Q: What does r²SCAN give for orthorhombic Ga5Rh6Si (Immm, orthorhombic)?
A: The average net Bader charge per Rh atom is -0.68 e, the average net Bader charge per Ga atom is 0.66 e and the average net Bader charge per Si atom is 0.79 e.

Task: estimate the r²SCAN result for olivine-type SnMg2S4.
Answer: average net Bader charge per Mg atom 1.71 e, average net Bader charge per Sn atom 1.61 e and average net Bader charge per S atom -1.25 e

Q: What does r²SCAN give for tetragonal Ga4Pd3NiLa2 (P-4m2, tetragonal)?
A: The average net Bader charge per La atom is 1.59 e, the average net Bader charge per Ni atom is -0.50 e, the average net Bader charge per Pd atom is -1.02 e and the average net Bader charge per Ga atom is 0.09 e.

Q: What does r2SCAN+rVV10 give for cubic BiRhBa3 (Pm-3m, cubic)?
A: The average net Bader charge per Ba atom is 1.10 e, the average net Bader charge per Rh atom is -1.45 e and the average net Bader charge per Bi atom is -1.85 e.

Task: estimate the r²SCAN result for monoclinic Co2Sr2CP2 (C2/m, monoclinic).
Answer: average net Bader charge per Sr atom 1.39 e, average net Bader charge per Co atom 0.22 e, average net Bader charge per C atom -1.07 e and average net Bader charge per P atom -1.07 e

Task: estimate the r2SCAN+rVV10 result for C2H6O6P2Pu (P21/c).
Answer: average net Bader charge per Pu atom 2.66 e, average net Bader charge per H atom 0.06 e, average net Bader charge per C atom -0.75 e, average net Bader charge per P atom 3.69 e and average net Bader charge per O atom -1.49 e

Task: estimate the r²SCAN result for Mg3Ag2Zn3 (Pmmm).
Answer: average net Bader charge per Mg atom 1.56 e, average net Bader charge per Ag atom -1.34 e and average net Bader charge per Zn atom -0.67 e

Q: What does r²SCAN give for orthorhombic Rh5SrP3 (Cmcm, orthorhombic)?
A: The average net Bader charge per Sr atom is 1.45 e, the average net Bader charge per Rh atom is -0.17 e and the average net Bader charge per P atom is -0.21 e.